r²SCAN predicts that monoclinic BaSrCaAu2 intermetallic in C2/m, No. 12 has a nearest neighbours (Ca–Au) of 3.01 Å, a nearest neighbours (Sr–Au) of 3.20 Å and a nearest neighbours (Ba–Au) of 3.36 Å. r²SCAN predicts that monoclinic Ca2PtSn3 intermetallic in Cm, No. 8 has a nearest neighbours (Pt–Sn) of 2.65 Å, a nearest neighbours (Ca–Pt) of 3.06 Å and a nearest neighbours (Ca–Sn) of 3.28 Å. r2SCAN+rVV10 predicts that BaAg2TiSe3S in P1 has an elastic constant (C45) of 1.6 GPa, an elastic constant (C46) of 3.0 GPa and an elastic constant (C56) of 2.2 GPa. r²SCAN gives orthorhombic PdAu intermetallic in Pmma, No. 51 a nearest neighbours (Pd–Au) of 2.80 Å. r²SCAN gives rhombohedral LaPdAuZn intermetallic in R3m, No. 160 a shear modulus of 29.8 GPa, a Young's modulus of 80.3 GPa, a Poisson ratio of 0.35, a density of 9.84 g/cm³, a hydrostatic bulk modulus of 86.9 GPa and a universal anisotropy index of 0.12. r²SCAN gives tetragonal ordered Zr0.5Ti2.5Co2 in P4/mmm, No. 123 a mean Bader basin volume (Zr) of 21.2 Å³, a mean Bader basin volume (Ti) of 11.2 Å³ and a mean Bader basin volume (Co) of 17.3 Å³. r²SCAN predicts that tetragonal Ta4VW5 intermetallic in P4/mmm, No. 123 has a plasma frequency of 7.19 eV, a rms Fermi velocity of 6.29 ×10⁵ m/s, a resistivity times mean free path of 6.93 ×10⁻¹⁶ Ω m², a lowest plasma frequency of 6.37 eV, a highest plasma frequency of 7.57 eV and a resistivity times mean free path along best axis of 6.20 ×10⁻¹⁶ Ω m². r2SCAN+rVV10 shifted to the HSE06 gap predicts that monoclinic CsKZnCl4 (cesium potassium zinc chloride) in P21/m, No. 11 has a refractive index at long wavelengths of 1.65, an electronic permittivity of 2.73, a refractive index at 589 nm of 1.67, a birefringence at long wavelengths of 0.013, a birefringence at 589 nm of 0.014 and a Abbe number of 48. r²SCAN gives orthorhombic YZn3 intermetallic in Pnma, No. 62 an electrons per atom (filled shells, Y 4d) of 2.8, a band centre from the Fermi level (filled shells, Y 4d) of -1.97 eV, an electrons per atom (filled shells, Zn 3d) of 10 and a band centre from the Fermi level (filled shells, Zn 3d) of -7.31 eV. r²SCAN gives La5Al2Sn5 in C2/m a reflectance (450 nm) of 48 %, a reflectance (550 nm) of 49 %, a reflectance (633 nm) of 51 % and a reflectance (650 nm) of 51 %. r2SCAN+U gives Sr2NiUO6 in P21/c a mean Bader charge (Sr) of 1.63 e, a mean Bader charge (Ni) of 1.36 e, a mean Bader charge (U) of 2.90 e and a mean Bader charge (O) of -1.25 e. r2SCAN+U gives monoclinic ZnNiAs2O7 in P21/c, No. 14 a gap slope with pressure of 21.7 meV/GPa, a calculated gap slope with log volume of -2.35 eV, a calculated least direct gap slope with log volume of -3.00 eV, a log moment slope with log volume of 0.01 and a hydrostatic bulk modulus of 108 GPa. r²SCAN predicts that Au2SnSb in Pmmm has a unscreened plasma energy of free electrons of 9.48 eV, a least unscreened plasma energy over polarisations of 9.20 eV, a lowest plasmon of 9.95 eV, a plasmonic quality −ε1/ε2 at 633 nm of 0.96, a sunlight absorbed by an opaque piece of 15 % and a daylight through a 10 nm film of 14 %. r2SCAN+rVV10 gives antimony-121 Mössbauer spectra of hexagonal K6Na3AlSb4 (potassium sodium aluminum antimonide) in P63/mmc, No. 194 a mean isomer shift against InSb of 1.07 mm/s. r²SCAN gives cubic Ba2InTeO6 in Fm-3m, No. 225 a net moment of 0.00 μB per atom. r²SCAN gives triclinic Ba10YBi9O30 (barium yttrium bismuth oxide) in P-1, No. 2 a distance to the next valence band of 0.01 eV. r²SCAN gives tetragonal MgNb4Ru5 intermetallic in P4/mmm, No. 123 a log moment slope with log volume of 7.13 and a hydrostatic bulk modulus of 197 GPa. r2SCAN+rVV10 predicts that monoclinic C3H12Ga2N2Se7 in P21, No. 4 has a hole mass (along b) of 1.5 m_e, a hole mass (at 2° from a) of 3.4 m_e and a hole mass (at 2° from the normal to the ab plane) of 24 m_e. r2SCAN+rVV10 gives triclinic C13H13NO3S in P-1, No. 2 a distance to the next valence band of 0.02 eV. r2SCAN+rVV10 gives monoclinic Ba6SeS5 in C2/m, No. 12 an elastic constant (C11) of 78.2 GPa, an elastic constant (C12) of 24.9 GPa, an elastic constant (C13) of 33.4 GPa, an elastic constant (C22) of 78.2 GPa, an elastic constant (C23) of 33.4 GPa and an elastic constant (C33) of 69.7 GPa. r²SCAN predicts that tetragonal Ca4SiAs in P4/mmm, No. 123 has a states at the Fermi level per eV per atom of its element (Ca 3d) of 0.52, a states at the Fermi level per eV per atom of its element (Si 3p) of 0.072, a states at the Fermi level per eV per atom of its element (As 4s) of 0.005 and a states at the Fermi level per eV per atom of its element (As 4p) of 0.028. r2SCAN+rVV10 predicts that monoclinic C22H14Cl2F4N6O2Zn in C2, No. 5 has a quadrupole coupling size (O) of 9.54 MHz, a highest NQR line (O) of 2.86 MHz, a field gradient Vzz (Cl) of 11.5 ×10²¹ V/m², a field gradient's asymmetry (Cl) of 0.05, a quadrupole coupling size (Cl) of 22.7 MHz and a highest NQR line (Cl) of 11.3 MHz. r²SCAN gives orthorhombic PbYCuO3 (lead yttrium copper oxide) in Cmcm, No. 63 an electrons per atom (filled shells, Pb 6s) of 1.7, a band centre from the valence band top (filled shells, Pb 6s) of -6.64 eV, an electrons per atom (filled shells, Pb 6p) of 1.1, a band centre from the valence band top (filled shells, Pb 6p) of -3.56 eV, an electrons per atom (filled shells, Y 4d) of 1.2 and a band centre from the valence band top (filled shells, Y 4d) of -3.45 eV. r²SCAN predicts that hexagonal CaAgP (calcium silver phosphide) in P-62m, No. 189 has an interband ε2 (0.5 eV) of 1.3, an interband ε2 (0.75 eV) of 1.2, an interband ε2 (1 eV) of 1.5, an interband ε2 (1.25 eV) of 1.9, an interband ε2 (1.5 eV) of 2.7 and an interband ε2 (2 eV) of 5.4.